{"compound": "monoclinic HfO2", "space_group": "P21/c", "system": "N on O's site next to Y on Hf's site, charge +4, at a 3-fold site of O, C1 symmetry", "method": "HSE06 at r²SCAN's lattice", "mean distance from N to 2 O neighbours (for the defect's N) [Å]": 1.246}